formula	symmetry	system	functional	mean linear-response U [eV]	mean extended Hubbard parameter V for metal–ligand pairs (linear response) [eV]	PBEsol+U+V d-orbital weight at the VBM [%]
Li3MnPS	P4/nmm	element: Mn	PBEsol+U+V	5.65	0.35	23